Simulation summary

crystal	symmetry	case	method	remark	result	observed
RePd5	Cmmm, #65	+1.2% biaxial strain in the (001) plane	r2SCAN meta-GGA	-	lattice constant a 3.945 Å; lattice constant b 11.81 Å; lattice constant c 3.838 Å; density 13.35 g/cm³; mean distance to the nearest neighbour 2.696 Å; shortest distance from Pd to its first shell of neighbours 2.683 Å	-
PuRh3	Pm-3m, #221	+3.6% biaxial strain in the (111) plane, other dimensions held	DFT (PBEsol)	without LO-TO splitting	highest zone-center phonon 152 cm-1	-
Mo2TiSiC4	P3m1, #156	-	SCAN	-	calculated band gap 0.00 eV	-
bismuth monotelluride (BiTe)	Fm-3m, #225	-0.75% biaxial strain in the (001) plane	WC	-	density of states within about 0.2 eV of the Fermi level 0.748 states/eV per atom; mean Fermi velocity 12.31 10⁵ m/s; energy relative to the unstrained cell 1.939 meV/atom; mean in-plane stress, positive in tension -1.129 GPa	-
V5MnFe4	P4/mmm, #123	-	r2SCAN meta-GGA	doubtful	volume 12.9 Å³/atom	-
NaCl-type scandium antimonide	-	-	HSE06 hybrid DFT	-	bulk modulus 72 GPa	bulk modulus = 58 GPa
Ba2Ca4TiO8	I4/mmm, #139	-	r2SCAN meta-GGA	-	onset of strong absorption (10 per μm) 3.904 eV; reflectance at 589 nm 11.81 %; refractive index at 589 nm 2.047; extinction coefficient at 589 nm 0.000; refractive index at 193 nm 2.116; extinction coefficient at 193 nm 0.578	-
VZrPt2S8	P3m1	-	optPBE-vdW	-	density of states within about 0.4 eV of the Fermi level 0.310 states/eV per atom; spin polarisation near the Fermi level 62.04 %; largest spin moment on one atom 1.201 μB	-
WMnGaC	P-6m2, #187	-	PET-OMat-S (machine-learned potential)	-	elastic constant C44 105.7 GPa; Poisson's ratio (Hill average) 0.294; longitudinal speed of sound in a polycrystal 5.269 km/s; transverse speed of sound in a polycrystal 2.846 km/s; elastic Debye temperature 410.0 K	-
Pb3SnSe2Te2	P4mm	-	DFT (PBEsol)	-	hole mass (harmonic mean over directions) 0.146 m_e	-
NaLi2Y3S6	C2/m, #12	-	DFT (PBEsol)	-	lowest optical phonon at the zone centre (negative if imaginary) 90.41 cm⁻¹	-
In7Bi2	P-31m	-	DFT (PBEsol)	-	formation energy 0.03 eV/atom	-
Zr3GeAs	Cmcm, #63	-	DFT-LDA	-	density of states within about 0.2 eV of the Fermi level 0.752 states/eV per atom	-
BaScTi2O6	P4/mmm	-	DFT (PBEsol)	-	volume 11.7 Å³/atom	-
TaMoCN	P3m1, #156	-	PET-OMat-S (machine-learned potential)	-	lowest optical phonon at the zone centre (negative if imaginary) 99.14 cm⁻¹	-
CsGeBiI6	P-31m	-	DFT (PBEsol)	-	formation energy -0.81 eV/atom	-